DFT results

At the TASK on r2SCAN geometries level, rutile GeO2:Ti (P42/mnm) with Ti_Ge on 4.17% of Ge sites, 1.5×10²¹ cm⁻³ (periodically repeated neutral dopants, lattice constants fixed at the undoped r2SCAN values, no SOC) (remark: not checked against measurements) shows a computed mean energy of the Ti d level in the gap (above the valence band edge) of 3.14 eV, a computed bottom of the Ti d level in the gap (above the valence band edge) of 3.12 eV, a computed top of the Ti d level in the gap (above the valence band edge) of 3.14 eV, a filling of the Ti d level in the gap of 0.0 % and a share on Ti of the Ti d level in the gap of 87 %.

At the DFT-r2SCAN level, 3C-SiC:Ti (F-43m, [Ti] = 3.0×10²¹ cm⁻³, 6.25% of C sites) (periodic dopant array, charge state q = 0, cell fixed to the undoped r2SCAN lattice, local symmetry 3m, no SOC) (remark: not checked against measurements; the valence band edge is ill-defined) shows a computed mean energy of the Ti d level in the gap (above the valence band edge) of 1.28 eV, a computed bottom of the Ti d level in the gap (above the valence band edge) of 0.800 eV, a computed top of the Ti d level in the gap (above the valence band edge) of 1.95 eV, a filling of the Ti d level in the gap of 100 % and a share on Ti of the Ti d level in the gap of 46 %.